We ran r2SCAN on r2SCAN+rVV10 geometries on 2H-MoSe₂ (P63/mmc) with a substitutional N_Se density of 6.7×10²⁰ cm⁻³ (2.08% of the Se sublattice) (layered bulk, neutral dopants in a periodic supercell, undoped r2SCAN+rVV10 lattice parameters, without SOC) (remark: not checked against measurements; its carriers are neither clearly free nor bound) and found that its shift of the conduction band edge on doping (aligned at the host's cores) is 0.064 eV, its spectral weight kept by the conduction band edge is 91 %, its share of the conduction band edge on N is 0.3 % and its spin splitting of the conduction band edge (minority minus majority) is 0.013 eV.